DFT results

formula & space group & method & remark & magnetization M [μ_B/atom] \\
\hline
Sr$_2$OBr$_2$ & Ibam & DFT (r2SCAN) & - & 0.00 \\
Mg2CdGa2Sb2Se3 & Imm2 & DFT (r2SCAN) & - & 0.00 \\
Li$_2$Lu$_2$Y$_4$N$_7$ & R$\bar{3}$m & DFT (r2SCAN) & - & 0.00 \\
Tl4BaTe7 & C2 & r2SCAN+rVV10 & - & 0.00 \\
MgSi(BO$_3$)F$_3$ & R3 & r2SCAN+rVV10 & - & 0.00 \\
ordered Mg$_{0.5}$Zn$_{0.5}$F$_2$ & Cmmm & DFT (r2SCAN) & - & 0.00 \\
Ga$_2$SnTe$_4$ & I422 & r2SCAN+rVV10 & - & 0.00 \\
gallium niobate & P2/c & hybrid DFT (HSE06) & - & 0.00 \\
Sc$_4$NbV$_3$Ir$_8$Sb$_8$ & P$\bar{4}$ & DFT (r2SCAN) & - & 0.00 \\
CoRuSi2 & R3 & DFT (r2SCAN) & - & 0.25 \\
Ca6SnO8 & Fm-3m & hybrid DFT (HSE06) & - & 0.00 \\
monoclinic F17 K3 Sr5 Th1 & Pm, No. 6 & DFT (r2SCAN) & - & 0.00 \\
Hf$_2$ZrTi$_2$N$_5$ & I4/mmm & DFT (r2SCAN) & - & 0.00 \\
La$_2$BiO$_2$ & Cmcm & r2SCAN+rVV10 & - & 0.00 \\
beta-tricopper antimonide & - & DFT (r2SCAN) & - & 0.00 \\
NbP$_4$O$_{12}$ & Pbcn & DFT (r2SCAN) & the magnetic order is undecided & 0.06 \\
YZr2Pt3Sb3Te & Cc & DFT (r2SCAN) & - & 0.00 \\
La$_3$YGa$_4$O$_{12}$ & R3c & DFT (r2SCAN) & - & 0.00 \\
Li2ThS3 & C2/m & DFT (r2SCAN) & - & 0.00 \\
Zn$_3$Ti$_4$N$_7$ & R3 & DFT (r2SCAN) & the magnetic order is undecided & 0.07 \\
CaScB$_3$O$_7$ & P2$_1$ & DFT (r2SCAN) & - & 0.00 \\
α-cobalt sulfate & - & r2SCAN+U & - & 0.00 \\
β-mercuric iodate & - & r2SCAN+rVV10 & - & 0.00 \\
ZnBeSiO$_4$ & R3 & DFT (r2SCAN) & - & 0.00 \\